First-principles data

Calculations on an O atom (bonded to N and Hf of the surface) of adsorbed atomic O on monoclinic HfO2(001) after amination, with bridge-bonded NH2 at 3.8 nm⁻² and bridge-bonded OH at 3.8 nm⁻² (surface coverage 0.95 nm⁻²) with HSE06 ΔSCF on r2SCAN+rVV10 geometries (remark: its lab check passed, but had no case like this; the surface is metastable, as it has a lower form; at best metastable, as a reacted form is lower; a bond of the surface opens) yield an O 1s BE (vs. E_vac of the adsorbate-free surface, one-point calibration to experiment) of 535.71 eV and a XPS chemical shift of O 1s from the substrate component of 1.02 eV.